Calculated properties

| crystal | space group | case | theory | remark | result |
|---|---|---|---|---|---|
| Ca3Si2P4 | P2_1/c | electrons as charge carriers | r2SCAN + SOC | The undoped crystal's own electrons and holes change the coefficient by 10 μV/K or more up to 10¹⁸ per cm³ at 900 K, and the second set's often at heavier doping and lower temperature too. Those values hang on the gap, and on giving electrons and holes the same relaxation time. r2SCAN usually makes a gap too narrow. HSE06 gives these bands a gap of 1.52 eV | thermopower S with 1e+18 carriers/cm³ at 900 K -656 μV K⁻¹; thermopower S with 1e+19 carriers/cm³ at 900 K -469 μV K⁻¹; thermopower S with 1e+20 carriers/cm³ at 900 K -274 μV K⁻¹; thermopower S with 1e+21 carriers/cm³ at 900 K -98 μV K⁻¹ |
| Mg6PdO8 | Fm-3m | hole transport | r2SCAN + SOC | The holes are so heavy that they may hop rather than move in bands, which the calculation assumes | thermopower S with 1e+18 carriers/cm³ at 900 K 927 μV K⁻¹; thermopower S with 1e+19 carriers/cm³ at 900 K 729 μV K⁻¹; thermopower S with 1e+20 carriers/cm³ at 900 K 531 μV K⁻¹; thermopower S with 1e+21 carriers/cm³ at 900 K 335 μV K⁻¹ |
| ordered Ba0.8Sr0.2Te | R-3m | hole transport | r2SCAN + SOC | - | thermopower S with 1e+18 carriers/cm³ at 900 K 626 μV K⁻¹; thermopower S with 1e+19 carriers/cm³ at 900 K 429 μV K⁻¹; thermopower S with 1e+20 carriers/cm³ at 900 K 239 μV K⁻¹; thermopower S with 1e+21 carriers/cm³ at 900 K 111 μV K⁻¹ |
| HgVO3 | P-1 | hole transport | HSE06 + SOC | - | thermopower S with 1e+18 carriers/cm³ at 900 K 694 μV K⁻¹; thermopower S with 1e+19 carriers/cm³ at 900 K 495 μV K⁻¹; thermopower S with 1e+20 carriers/cm³ at 900 K 297 μV K⁻¹; thermopower S with 1e+21 carriers/cm³ at 900 K 108 μV K⁻¹ |
| C4H14F5InN2 | Ibam | electrons | HSE06 + SOC | - | thermopower S with 1e+18 carriers/cm³ at 900 K -684 μV K⁻¹; thermopower S with 1e+19 carriers/cm³ at 900 K -486 μV K⁻¹; thermopower S with 1e+20 carriers/cm³ at 900 K -289 μV K⁻¹; thermopower S with 1e+21 carriers/cm³ at 900 K -105 μV K⁻¹ |
| Ba3MgNb2O9 | P-3m1 | holes | r2SCAN + SOC | - | thermopower S with 1e+18 carriers/cm³ at 900 K 842 μV K⁻¹; thermopower S with 1e+19 carriers/cm³ at 900 K 643 μV K⁻¹; thermopower S with 1e+20 carriers/cm³ at 900 K 445 μV K⁻¹; thermopower S with 1e+21 carriers/cm³ at 900 K 246 μV K⁻¹ |
| ceria (CeO2) | Fm-3m | electrons as charge carriers | r2SCAN + SOC | The electrons are so heavy that they may hop rather than move in bands, which the calculation assumes | thermopower S with 1e+18 carriers/cm³ at 900 K -960 μV K⁻¹; thermopower S with 1e+19 carriers/cm³ at 900 K -762 μV K⁻¹; thermopower S with 1e+20 carriers/cm³ at 900 K -564 μV K⁻¹; thermopower S with 1e+21 carriers/cm³ at 900 K -365 μV K⁻¹ |
| Bi4Ta2O11 | P-1 | hole transport | HSE06 + SOC | - | thermopower S with 1e+18 carriers/cm³ at 900 K 783 μV K⁻¹; thermopower S with 1e+19 carriers/cm³ at 900 K 585 μV K⁻¹; thermopower S with 1e+20 carriers/cm³ at 900 K 386 μV K⁻¹; thermopower S with 1e+21 carriers/cm³ at 900 K 187 μV K⁻¹ |
| ZnSnAsP | I212121 | holes | HSE06 + SOC | - | thermopower S with 1e+18 carriers/cm³ at 900 K 640 μV K⁻¹; thermopower S with 1e+19 carriers/cm³ at 900 K 444 μV K⁻¹; thermopower S with 1e+20 carriers/cm³ at 900 K 256 μV K⁻¹; thermopower S with 1e+21 carriers/cm³ at 900 K 108 μV K⁻¹ |
| TlHPO3 | P2_1/c | electrons as charge carriers | HSE06 + SOC | - | thermopower S with 1e+18 carriers/cm³ at 900 K -715 μV K⁻¹; thermopower S with 1e+19 carriers/cm³ at 900 K -517 μV K⁻¹; thermopower S with 1e+20 carriers/cm³ at 900 K -320 μV K⁻¹; thermopower S with 1e+21 carriers/cm³ at 900 K -137 μV K⁻¹ |
| CsHoS2 | R-3m | holes | HSE06 hybrid DFT | - | thermopower S with 1e+18 carriers/cm³ at 900 K 746 μV K⁻¹; thermopower S with 1e+19 carriers/cm³ at 900 K 548 μV K⁻¹; thermopower S with 1e+20 carriers/cm³ at 900 K 353 μV K⁻¹; thermopower S with 1e+21 carriers/cm³ at 900 K 180 μV K⁻¹ |
| stannite Cu2ZnGeS4 | I-42m | electrons as charge carriers | r2SCAN + SOC | The undoped crystal's own electrons and holes change the coefficient by 10 μV/K or more up to 10¹⁸ per cm³ at 900 K, and the second set's often at heavier doping and lower temperature too. Those values hang on the gap, and on giving electrons and holes the same relaxation time. r2SCAN usually makes a gap too narrow. HSE06 gives these bands a gap of 1.64 eV | thermopower S with 1e+18 carriers/cm³ at 900 K -413 μV K⁻¹; thermopower S with 1e+19 carriers/cm³ at 900 K -339 μV K⁻¹; thermopower S with 1e+20 carriers/cm³ at 900 K -192 μV K⁻¹; thermopower S with 1e+21 carriers/cm³ at 900 K -86 μV K⁻¹ |
| TaON | C2/m | hole transport | HSE06 + SOC | - | thermopower S with 1e+18 carriers/cm³ at 900 K 801 μV K⁻¹; thermopower S with 1e+19 carriers/cm³ at 900 K 602 μV K⁻¹; thermopower S with 1e+20 carriers/cm³ at 900 K 404 μV K⁻¹; thermopower S with 1e+21 carriers/cm³ at 900 K 204 μV K⁻¹ |
| triclinic WO3 | - | hole transport | r2SCAN + SOC | - | thermopower S with 1e+18 carriers/cm³ at 900 K 862 μV K⁻¹; thermopower S with 1e+19 carriers/cm³ at 900 K 664 μV K⁻¹; thermopower S with 1e+20 carriers/cm³ at 900 K 466 μV K⁻¹; thermopower S with 1e+21 carriers/cm³ at 900 K 270 μV K⁻¹ |
| BaScSe2F | P4/mmm | hole transport | HSE06 + SOC | - | thermopower S with 1e+18 carriers/cm³ at 900 K 593 μV K⁻¹; thermopower S with 1e+19 carriers/cm³ at 900 K 397 μV K⁻¹; thermopower S with 1e+20 carriers/cm³ at 900 K 220 μV K⁻¹; thermopower S with 1e+21 carriers/cm³ at 900 K 120 μV K⁻¹ |
| Bi2TiO5 | Cmc2_1 | electrons as charge carriers | r2SCAN + SOC | - | thermopower S with 1e+18 carriers/cm³ at 900 K -612 μV K⁻¹; thermopower S with 1e+19 carriers/cm³ at 900 K -415 μV K⁻¹; thermopower S with 1e+20 carriers/cm³ at 900 K -225 μV K⁻¹; thermopower S with 1e+21 carriers/cm³ at 900 K -80 μV K⁻¹ |
| Zn3BeTe4 | I-42m | holes | r2SCAN + SOC | - | thermopower S with 1e+18 carriers/cm³ at 900 K 609 μV K⁻¹; thermopower S with 1e+19 carriers/cm³ at 900 K 412 μV K⁻¹; thermopower S with 1e+20 carriers/cm³ at 900 K 223 μV K⁻¹; thermopower S with 1e+21 carriers/cm³ at 900 K 85 μV K⁻¹ |
| Li2SnSe3 | Cc | hole transport | r2SCAN + SOC | - | thermopower S with 1e+18 carriers/cm³ at 900 K 690 μV K⁻¹; thermopower S with 1e+19 carriers/cm³ at 900 K 492 μV K⁻¹; thermopower S with 1e+20 carriers/cm³ at 900 K 298 μV K⁻¹; thermopower S with 1e+21 carriers/cm³ at 900 K 128 μV K⁻¹ |
| Cd2Ru(CN)6 | P-31m | electrons as charge carriers | HSE06 + SOC | - | thermopower S with 1e+18 carriers/cm³ at 900 K -653 μV K⁻¹; thermopower S with 1e+19 carriers/cm³ at 900 K -456 μV K⁻¹; thermopower S with 1e+20 carriers/cm³ at 900 K -269 μV K⁻¹; thermopower S with 1e+21 carriers/cm³ at 900 K -134 μV K⁻¹ |
| pyrite-type PdN2 | - | electrons as charge carriers | r2SCAN + SOC | The undoped crystal's own electrons and holes change the coefficient by 10 μV/K or more up to 10²⁰ per cm³ at 300 K, up to 10²¹ at 600 K and up to 10²¹ at 900 K, and the second set's often at heavier doping and lower temperature too. Those values, of which some even have their sign reversed, hang on the gap, and on giving electrons and holes the same relaxation time. r2SCAN usually makes a gap too narrow. HSE06 gives these bands a gap of 0.16 eV | thermopower S with 1e+18 carriers/cm³ at 900 K 11 μV K⁻¹; thermopower S with 1e+19 carriers/cm³ at 900 K 9 μV K⁻¹; thermopower S with 1e+20 carriers/cm³ at 900 K -2 μV K⁻¹; thermopower S with 1e+21 carriers/cm³ at 900 K -66 μV K⁻¹ |
| C6H6CdN4O4 | P-1 | hole transport | HSE06 + SOC | The holes are so heavy that they may hop rather than move in bands, which the calculation assumes | thermopower S with 1e+18 carriers/cm³ at 900 K 756 μV K⁻¹; thermopower S with 1e+19 carriers/cm³ at 900 K 558 μV K⁻¹; thermopower S with 1e+20 carriers/cm³ at 900 K 359 μV K⁻¹; thermopower S with 1e+21 carriers/cm³ at 900 K 158 μV K⁻¹ |
| LiLa2VO6 | P-1 | electrons | r2SCAN + SOC | The electrons are so heavy that they may hop rather than move in bands, which the calculation assumes | thermopower S with 1e+18 carriers/cm³ at 900 K -845 μV K⁻¹; thermopower S with 1e+19 carriers/cm³ at 900 K -646 μV K⁻¹; thermopower S with 1e+20 carriers/cm³ at 900 K -448 μV K⁻¹; thermopower S with 1e+21 carriers/cm³ at 900 K -247 μV K⁻¹ |
| Al(SO4)(OH) | C2/c | hole transport | r2SCAN + SOC | - | thermopower S with 1e+18 carriers/cm³ at 900 K 816 μV K⁻¹; thermopower S with 1e+19 carriers/cm³ at 900 K 617 μV K⁻¹; thermopower S with 1e+20 carriers/cm³ at 900 K 419 μV K⁻¹; thermopower S with 1e+21 carriers/cm³ at 900 K 221 μV K⁻¹ |
| GeSbTe3 | R-3 | electrons as charge carriers | HSE06 + SOC | - | thermopower S with 1e+18 carriers/cm³ at 900 K -144 μV K⁻¹; thermopower S with 1e+19 carriers/cm³ at 900 K -245 μV K⁻¹; thermopower S with 1e+20 carriers/cm³ at 900 K -190 μV K⁻¹ |